Ru (0001), bare, reaction [C6H6N]* + CCTBA → [C6H6N]Co2(CO)5(C6H10)* + CO (CCTBA = dicobalt hexacarbonyl tert-butylacetylene) at a full inhibitor layer of aniline (bound by aniline → C6H6N* + ½ H2; 1.9 per nm²), surface cell area 1.57 nm², p = 10 Pa | transition-state theory on optB88-vdW//r2SCAN+rVV10 (remark: not checked against measurements; a spectator ligand has slipped on or left its metal; the product can fall back, so it assumes a further step that takes 1 s; with estimated vibrations) | log10 of the net rate per site in s⁻¹, ignoring competing reactions (150 °C): -1.6 | log10 of the net rate per site in s⁻¹, ignoring competing reactions (250 °C): -4.9 | log10 of the net rate per site in s⁻¹, ignoring competing reactions (350 °C): -5.9
aminated (001) facet of monoclinic HfO2 with bridge sites occupied by NH2 at 3.8 groups/nm² and OH at 3.8 groups/nm², reaction O-H* + HfCl4 → O-HfCl3* + HCl at a full inhibitor layer of aniline (bound by aniline + NH2* → C6H6N* + NH3; 3.8 per nm²), less one molecule per cell,, cell footprint 1.06 nm² | rev-vdW-DF2//r2SCAN+rVV10 (remark: not checked against measurements; the slab has a lower form) | reaction energy (from the separated reactants to the separated products): -0.40 eV
clean TiN(100) surface, reaction [C4H9S]* + GaMe3 → Me* + [C4H9S]GaMe2 (GaMe3 = trimethylgallium) at a full inhibitor layer of butanethiol (bound by BuSH → C4H9S* + ½ H2; 5.6 per nm²), surface cell area 1.78 nm², p = 10 Pa | transition-state theory on rev-vdW-DF2//r2SCAN+rVV10 (remark: not checked against measurements; from a constrained structure, not a true saddle; its electronic state is in doubt; the products lie above the transition state; the reference layer relaxed to a lower form; the top may be a constrained point on the way into the layer; with estimated vibrations) | log10 of the rate constant of the reaction from the adsorbed state in s⁻¹ (250 °C): -9.4
AlN(0001), with NH2 on three in four of the top Al atoms and NH3 on the rest, carrying the product of N-H* + Ru(EtCp)(NC4H4) → N-Ru(EtCp)* + pyrrole, reaction Ru(EtCp)* + H2 → RuH* + EtCpH, cell footprint 1.00 nm² | rev-vdW-DF2//r2SCAN+rVV10 (remark: not checked against measurements; a higher saddle may lie on the way; the polar slab has an unscreened field; the precursor's own reaction is doubtful) | activation barrier (from the adsorbed state): 1.19 eV | transition-state energy (relative to the separated reactants): 1.11 eV
a-SiO2 (4.1 OH/nm²) bearing O-Ru(EtCp)* formed by O-H* + Ru(EtCp)(NC4H4) → O-Ru(EtCp)* + C4H4NH, reaction Ru(EtCp)* + H2 → RuH(EtCp)* + H* (with that H on an atom that held the fragment), surface cell area 1.45 nm², p = 10 Pa | transition-state theory on optB88-vdW//r2SCAN+rVV10 (remark: not checked against measurements; no saddle was found; one patch of a glass that a learned potential made; the precursor's own reaction is doubtful; the slab has a lower form) | log10 of the forward rate per site in s⁻¹, ignoring the reverse reaction (250 °C): -3.7
amorphous-like RuO2 layer on Ru(0001) with 3.8 surface OH per nm² (modelling Ru's native oxide), reaction RuCpEt(CO)2 → C9H9O2Ru* + H* (by C-H scission; RuCpEt(CO)2 = dicarbonyl(cyclopentadienyl)(ethyl)ruthenium), cell footprint 1.57 nm² | RPBE//r2SCAN+rVV10 (remark: not checked against measurements; its electronic state is in doubt; one patch of a glass that a learned potential made) | reaction energy (from the separated reactants to the adsorbed products): 0.03 eV
bare cubic TaN(100), distorted, reaction C2H3O2* + H2 → AcOH + H* at a full inhibitor layer of acetic acid (bound by AcOH → C2H3O2* + ½ H2; 5.2 per nm²), 1.54 nm² cell, gas at 10 Pa | transition-state theory on rev-vdW-DF2//r2SCAN+rVV10 (remark: r2SCAN+rVV10 missed its lab check on layers' densities and losses; a structure isn't fully relaxed; the ideal slab's distortion is peculiar to this cell) | Arrhenius activation energy of desorption of the gaseous product (250 °C): 1.66 eV | log10 of the rate constant of desorption of the gaseous product in s⁻¹ (250 °C): 2.2
a-InGaZnO4 slab with 6.9 surface OH per nm², reaction O-H* + Ru(EtCp)2 → O-Ru(EtCp)* + EtCpH (Ru(EtCp)2 = bis(ethylcyclopentadienyl)ruthenium) at a full inhibitor layer of aniline (bound by aniline + OH* → C6H6N* + H2O; 4.3 per nm²), less one molecule per cell,, cell footprint 1.16 nm² | r2SCAN+rVV10 (remark: not checked against measurements; a spectator ligand has slipped on or left its metal; one patch of a glass that a learned potential made; the slab has a lower form) | reaction energy (from the separated reactants to the adsorbed products): 2.32 eV
amorphous WO3 with 4.1 OH per nm² (a model of tungsten's native oxide), reaction O-H* + Ru(EtCp)(dmpd) → O-Ru(dmpd)* + EtCpH (Ru(EtCp)(dmpd) = (2,4-dimethylpentadienyl)(ethylcyclopentadienyl)ruthenium), 1.46 nm² cell, gas at 10 Pa | transition-state theory on optB88-vdW//r2SCAN+rVV10 (remark: r2SCAN+rVV10 missed its lab check on sticking probabilities; one patch of a glass that a learned potential made) | log10 of the net rate per site in s⁻¹, ignoring competing reactions (150 °C): 3.4 | log10 of the net rate per site in s⁻¹, ignoring competing reactions (250 °C): 2.8 | log10 of the net rate per site in s⁻¹, ignoring competing reactions (350 °C): 2.1 | log10 of the net rate per site in s⁻¹, ignoring competing reactions (450 °C): 1.6
a-Al2O3 slab with 7.2 surface OH per nm², reaction O-H* + Si3H8 → O-SiH(SiH3)2* + H2, cell footprint 1.11 nm² | optB88-vdW//r2SCAN+rVV10 (remark: r2SCAN+rVV10 missed its lab check on barriers; a higher saddle may lie on the way; an unconfirmed saddle; includes a surface proton's move; one patch of a glass that a learned potential made; other bonds change too; the slab has a lower form) | activation barrier (from the adsorbed state): 1.25 eV
Cu (110), bare, reaction C4H9S* → C4H8 + SH* at a full inhibitor layer of butanethiol (bound by BuSH → C4H9S* + ½ H2; 5.6 per nm²), cell footprint 1.08 nm² | transition-state theory on optB88-vdW//r2SCAN+rVV10 (remark: r2SCAN+rVV10 missed its lab check on layers' densities and losses; a surface atom is also pulled from its site; other bonds change too; with estimated vibrations) | log10 of the reverse rate constant in s⁻¹ (250 °C): 6.5 | Arrhenius activation energy of desorption of the gaseous product (250 °C): 0.68 eV | log10 of the rate constant of desorption of the gaseous product in s⁻¹ (250 °C): 10.5
amorphous Si3N4 with surface densities of 4.3 NH2 and 4.3 NH per nm², reaction [C9H21NO3Si]H* + Hf(NMe2)4 → [C9H21NO3Si]Hf(NMe2)3* + HNMe2 (Hf(NMe2)4 = tetrakis(dimethylamido)hafnium) at a full inhibitor layer of (3-aminopropyl)triethoxysilane (bound by APTES → SiC9H22NO3* + H*; 1.7 per nm²), less one molecule per cell,, cell footprint 1.16 nm² | optB88-vdW//r2SCAN+rVV10 (remark: not checked against measurements; its edge-sharing tetrahedra may be unusually reactive; one patch of a glass that a learned potential made; the slab has a lower form) | transition-state energy (relative to the separated reactants): 0.32 eV | activation barrier (from the adsorbed state): 1.54 eV | reaction energy (from the separated reactants to the adsorbed products): -0.30 eV | reaction energy (from the separated reactants to the separated products): -0.48 eV
Mo(110) with a (2×1) overlayer of 0.5 ML O in threefold hollow sites, reaction [C4H9S]* + MoCl5 → Cl* + [C4H9S]MoCl4 at a full inhibitor layer of butanethiol (bound by BuSH → C4H9S* + ½ H2; 5.0 per nm²), surface cell area 1.82 nm², p = 10 Pa | transition-state theory on r2SCAN+rVV10 (remark: not checked against measurements; each molecule is taken to wait as the bound ion; the separated products may be too high; with estimated vibrations) | Arrhenius activation energy of desorption of the gaseous product (400 °C): 1.53 eV | log10 of the prefactor of desorption of the gaseous product in s⁻¹ (400 °C): 19.6 | log10 of the rate constant of desorption of the gaseous product in s⁻¹ (400 °C): 8.1
(2×1)-reconstructed Si(100) with each dimer capped by one OH and one H (OH groups all on the same side of the row), reaction O-H* + HfCp(NMe2)3 → O-Hf(C5H5)(NMe2)2* + HNMe2 (HfCp(NMe2)3 = (cyclopentadienyl)tris(dimethylamido)hafnium), surface cell area 1.18 nm², p = 10 Pa | transition-state theory on ωB97M-V//r2SCAN+rVV10 (remark: r2SCAN+rVV10 missed its lab check on sticking probabilities) | log10 of the net rate per site in s⁻¹, ignoring competing reactions (150 °C): 4.1 | log10 of the net rate per site in s⁻¹, ignoring competing reactions (250 °C): 4.1 | log10 of the net rate per site in s⁻¹, ignoring competing reactions (350 °C): 3.8 | log10 of the net rate per site in s⁻¹, ignoring competing reactions (450 °C): 3.2
model of the native oxide film on cobalt, wurtzite CoO(0001) with bridging OH at a surface density of 5.7 nm⁻², tetrakis(dimethylamido)hafnium adsorbed on a full inhibitor layer of ethanol (bound by EtOH + OH* → C2H5O* + H2O; 5.7 per nm²), less one molecule per cell,, surface cell area 1.40 nm², p = 10 Pa | transition-state theory on r2SCAN+rVV10 (remark: not checked against measurements; with estimated vibrations) | log10 of the equilibrium fractional coverage by the intact molecule, ignoring reactions (250 °C): -9.7
bare TiSi2(001) in the C54 phase, reaction C4H10O3P* + H2 → BuPO3H2 + H* at a full inhibitor layer of butylphosphonic acid (bound by BuPO3H2 → PC4H10O3* + H*; 3.8 per nm²), surface cell area 1.57 nm², p = 10 Pa | transition-state theory on rev-vdW-DF2//r2SCAN+rVV10 (remark: r2SCAN+rVV10 missed its lab check on layers' densities and losses; a higher saddle may lie on the way; may be too slow, as its settled product isn't used; the loss may only thin the layer; the slab has a lower form) | log10 of the net rate per site in s⁻¹, ignoring competing reactions (150 °C): -31.8 | log10 of the net rate per site in s⁻¹, ignoring competing reactions (250 °C): -23.7 | log10 of the net rate per site in s⁻¹, ignoring competing reactions (350 °C): -18.2 | log10 of the net rate per site in s⁻¹, ignoring competing reactions (450 °C): -14.2
hydroxylated h-La2O3(0001) with 10.0 OH nm⁻², MoCl5 adsorbed on a full inhibitor layer of aniline (bound by aniline + OH* → C6H6N* + H2O; 3.3 per nm²), surface cell area 1.20 nm², p = 10 Pa | transition-state theory on r2SCAN+rVV10 (remark: not checked against measurements; the adsorbed precursor is ionized, so this holds only at about one per cell; the slab has a lower form; the surface has many forms, and lower ones may exist; with estimated vibrations) | log10 of the equilibrium fractional coverage by the intact molecule, ignoring reactions (400 °C): -5.6